Simulation summary

## NiAs-type AlAs (P63/mmc), Ga substituting for Al, 1 in 24
DFT-r2SCAN results
ΔE_sub: 0.8 eV

## Ga1 Nb1 Zr1 (I4/mmm), zinc dopant on a gallium site (ZnGa), 1 of 10 replaced
DFT-r2SCAN results
density of electronic states g(E) within roughly 0.4 eV on either side of the Fermi level: 0.767 states/eV per atom

## Rh3 Ru1 Zr4 (Amm2)
DFT-PBEsol results
density of electronic states g(E) within roughly 0.4 eV on either side of the Fermi level: 0.507 states/eV per atom
maximum phonon frequency at Γ (simulation cell): 234.2 1/cm

## C5 Hf2 W1 Zr2 (R3m), molybdenum dopant on a hafnium site (MoHf) (site 2 of 2), 1 of 6 replaced
optB86b-vdW results
remark: doubtful: it includes the strain energy of another functional's geometry
ΔE_sub: 2.0 eV

## TaPtSe2Te2 (P-3m1), neutral Se-on-Pt antisite, 24-atom cell
rVV10 results
density of electronic states g(E) within roughly 0.4 eV on either side of the Fermi level: 0.425 states/eV per atom

## (100)-oriented Al1 B2 Cr2 surface (Cmmm), film thickness 4.4 Å
r2SCAN+rVV10 results
computed bandgap energy: 0.0 eV

## orthorhombic SiP2 (Pnma), sheet, 1 layer
rVV10 results
E_vac − E_CBM: 4.3 eV

## Fe1 Ni1 Pt2 (P4/mmm)
DFT-r2SCAN results
density of electronic states g(E) within roughly 0.4 eV on either side of the Fermi level: 0.638 states/eV per atom
spin polarisation of the electronic states near the Fermi level: -57.33 %
maximum local spin moment: 3.498 μB

## Au1 Hf3 N1 (Pm-3m)
MS-PBEl results
density of electronic states g(E) within roughly 0.4 eV on either side of the Fermi level: 0.530 states/eV per atom

## Au1 Ga1 Zn4 (P4/mmm)
DFT-PBEsol results
lowest q = 0 optical phonon frequency ν_opt (minus sign if imaginary): 59.90 1/cm

## Ti5In (P-62m), neutral In-on-Ti antisite (next to 2 In and 10 Ti), 36-atom cell
DFT-HSE06 results
density of electronic states g(E) within roughly 0.4 eV on either side of the Fermi level: 0.621 states/eV per atom

## (100)-oriented Mo1 N2 Ti3 surface (C2/m), film thickness 8.5 Å
DFT-PBEsol results
E_vac − EF: 3.4 eV